{"compound": "FeLiO3", "space_group": "P1", "system": "Mn incorporated on the Fe sublattice (site 2 of 2), 1 out of 6", "method": "r²SCAN+rVV10", "remark": "not the ground state", "net spin moment of the cell [μB]": 17, "largest spin moment on one atom [μB]": 2.360}
{"compound": "MnS (manganese(II) sulfide)", "space_group": "Cmc2_1", "system": "Sb incorporated on the S sublattice, 1 out of 16", "method": "LDA", "remark": "doubtful", "net spin moment of the cell [μB]": 0.269, "largest spin moment on one atom [μB]": 4.204}
{"compound": "ZrSiO4 (zirconium silicate)", "space_group": "I4_1/amd", "system": "Ru incorporated on the Si sublattice, 1 out of 8", "method": "TM", "net spin moment of the cell [μB]": 0.000, "largest spin moment on one atom [μB]": 0.000}
{"compound": "Ga6NP5", "space_group": "P3m1", "system": "neutral P vacancy (site 5 of 5), 48-atom cell", "method": "HISS", "remark": "doubtful", "net spin moment of the cell [μB]": 1}
{"compound": "Bi4Si3O12", "space_group": "I-43d", "system": "Be substituting for Si, 1 in 6", "method": "N12", "net spin moment of the cell [μB]": 1.989, "largest spin moment on one atom [μB]": 0.164}
{"compound": "monoclinic aluminum niobate", "space_group": "C2/m", "system": "Sn incorporated on the Al sublattice, 1 out of 6", "method": "LDA", "net spin moment of the cell [μB]": 1, "largest spin moment on one atom [μB]": 0.560}
{"compound": "Ba4PbSn3O12", "space_group": "Im-3m", "system": "Cr substituting for Sn, 1 in 6", "method": "r2SCAN", "net spin moment of the cell [μB]": 2, "largest spin moment on one atom [μB]": 1.877}
{"compound": "AgP2BiS6", "space_group": "P-1", "system": "As substituting for S (site 2 of 6), 1 in 24", "method": "TM", "net spin moment of the cell [μB]": 0.999, "largest spin moment on one atom [μB]": 0.274}